DFT results

Within HSE06, rhombohedral CuInS [R-3m, rhombohedral] (remark: doubtful: the average over energy may be far from the value at the Fermi level itself, and can even change the other way) is found to have a density of states within about 0.4 eV of the Fermi level of 0.091 states/eV per atom.
tetragonal NbTiPbBaO6 [I4/mmm, tetragonal] (P = 4.5 GPa) was studied in vdW-DF3-opt2, where its density of states within about 0.4 eV of the Fermi level equals 0.233 states/eV per atom.
Within PBEsol, tetragonal CrCuBaAs2 [I-4m2, tetragonal] (ferromagnetic alignment) is found to have a density of states within about 0.4 eV of the Fermi level of 0.485 states/eV per atom, a spin polarisation near the Fermi level of 72.77 % and a largest spin moment on one atom of 2.627 μB.
In4Al2N3As3 [P3m1] was studied in WC, where its density of states within about 0.4 eV of the Fermi level equals 0.132 states/eV per atom.
orthorhombic BiPd6Ca [Cmmm, orthorhombic] was studied in PBEsol, where its density of states within about 0.4 eV of the Fermi level equals 0.531 states/eV per atom.
Within BLYP, LaMn2Si2C [P4/mmm] (spins ferromagnetic) is found to have a density of states within about 0.4 eV of the Fermi level of 0.773 states/eV per atom, a spin polarisation near the Fermi level of -8.46 % and a largest spin moment on one atom of 0.317 μB.
monoclinic PdNi3PtZr [Cm, monoclinic] (Cm-type order, 33% pairs of dissimilar atoms) was studied in BEEF-vdW, where its density of states within about 0.4 eV of the Fermi level equals 1.046 states/eV per atom.
orthorhombic Zn6TiSc5 [Immm, orthorhombic] was studied in r2SCAN, where its density of states within about 0.4 eV of the Fermi level equals 0.674 states/eV per atom, its spin polarisation near the Fermi level equals 0.41 %, its shear modulus (Hill average) equals 46.41 GPa, its Young's modulus (Hill average) equals 117.7 GPa, its largest spin moment on one atom equals 1.206 μB and its Poisson's ratio (Hill average) equals 0.268.
Within BEEF-vdW, triclinic GaAl2Zn3Au3Zr3 [P-1, triclinic] (in the Ti3Au3Zn3Al2Ga lattice) is found to have a density of states within about 0.4 eV of the Fermi level of 0.461 states/eV per atom.
Within HSE06, orthorhombic ordered Ni2Si0.5Ge0.5 [Pmn21, orthorhombic] is found to have a density of states within about 0.4 eV of the Fermi level of 0.267 states/eV per atom.
Within PBEsol, trigonal TiNb2Pb3O9 [P-3m1, trigonal] is found to have a density of states within about 0.4 eV of the Fermi level of 0.313 states/eV per atom.
Within BEEF-vdW, orthorhombic Cd5Ru6P [Immm, orthorhombic] is found to have a density of states within about 0.4 eV of the Fermi level of 1.038 states/eV per atom, a spin polarisation near the Fermi level of -4.32 % and a largest spin moment on one atom of 0.771 μB.
trigonal Nb3TiSe8 [P-3m1, trigonal] was studied in rev-vdW-DF2, where its density of states within about 0.4 eV of the Fermi level equals 0.544 states/eV per atom.
tetragonal Mo2W2RuTa [I4/mmm, tetragonal] was studied in r2SCAN, where its density of states within about 0.4 eV of the Fermi level equals 0.904 states/eV per atom.
tetragonal VHfO4 [P4/nmm, tetragonal] was studied in WC, where its density of states within about 0.4 eV of the Fermi level equals 0.364 states/eV per atom, its spin polarisation near the Fermi level equals 99.44 % and its largest spin moment on one atom equals 1.094 μB.
monoclinic GaIn5As2Sb4 [Pm, monoclinic] (+1% uniaxial strain parallel to [010]) was studied in HSE06, where its density of states within about 0.4 eV of the Fermi level equals 0.407 states/eV per atom.
hexagonal SnAlRu3Y [P63/mmc, hexagonal] (+2.4% isotropic strain within the (0001) plane) was studied in HSE06, where its density of states within about 0.4 eV of the Fermi level equals 0.629 states/eV per atom.
tetragonal InCuAuNi [P42/mmc, tetragonal] was studied in PBEsol, where its density of states within about 0.4 eV of the Fermi level equals 0.426 states/eV per atom and its energy relative to the F-43m order equals -3.731 meV/atom.
MoWCr4 [Pmma] was studied in PBEsol, where its density of states within about 0.4 eV of the Fermi level equals 1.317 states/eV per atom.
Within rev-vdW-DF2+SOC, tetragonal MnLaNP [P4/nmm, tetragonal] (ferromagnetically ordered) is found to have a density of states within about 0.4 eV of the Fermi level of 0.464 states/eV per atom, a largest spin moment on one atom of 1.393 μB and a largest orbital moment on one atom, in size of 0.013 μB.
orthorhombic Ga4AgCu3Pt8 [Immm, orthorhombic] (P = 2.5 GPa) was studied in LDA (VWN), where its density of states within about 0.4 eV of the Fermi level equals 0.262 states/eV per atom.
Within MS2, monoclinic Zr6SiGe5 [C2, monoclinic] is found to have a density of states within about 0.4 eV of the Fermi level of 0.365 states/eV per atom.
YNi4B [P6/mmm] (at 2.5 GPa) was studied in LDA, where its density of states within about 0.4 eV of the Fermi level equals 0.567 states/eV per atom.
monoclinic Al7GaN2As6 [Pm, monoclinic] was studied in LDA, where its density of states within about 0.4 eV of the Fermi level equals 0.104 states/eV per atom.
monoclinic InB5P3As3 [Cm, monoclinic] was studied in BEEF-vdW, where its density of states within about 0.4 eV of the Fermi level equals 0.121 states/eV per atom.
Within r2SCAN, orthorhombic GaAuCa [Pnma, orthorhombic] (+1.8% shear deformation between [001] and [100]) is found to have a density of states within about 0.4 eV of the Fermi level of 0.454 states/eV per atom, an energy relative to the unstrained cell of 0.524 meV/atom and a shear stress of 0.416 GPa.
tetragonal BiLa4S7 [P-4m2, tetragonal] (P = 4 GPa) was studied in r2SCAN, where its density of states within about 0.4 eV of the Fermi level equals 0.199 states/eV per atom.
Pt2NiSi [Fmmm] was studied in r2SCAN (remark: doubtful: the average over energy may be far from the value at the Fermi level itself, and can even change the other way), where its density of states within about 0.4 eV of the Fermi level equals 0.488 states/eV per atom.
Ta5Ga6 [Cmmm] was studied in r2SCAN, where its density of states within about 0.4 eV of the Fermi level equals 0.405 states/eV per atom.
Within PBEsol, tetragonal Al3AgNiCo [I4/mmm, tetragonal] is found to have a density of states within about 0.4 eV of the Fermi level of 0.487 states/eV per atom.
tetragonal Fe6W2SiGe3 [I4mm, tetragonal] (+1.2% isotropic strain within the (001) plane) was studied in r2SCAN, where its density of states within about 0.4 eV of the Fermi level equals 0.530 states/eV per atom, its energy relative to the unstrained cell equals 4.342 meV/atom and its mean in-plane stress, positive in tension equals 4.975 GPa.
monoclinic Mo3TaSSe7 [Pm, monoclinic] was studied in vdW-DF2, where its density of states within about 0.4 eV of the Fermi level equals 0.376 states/eV per atom.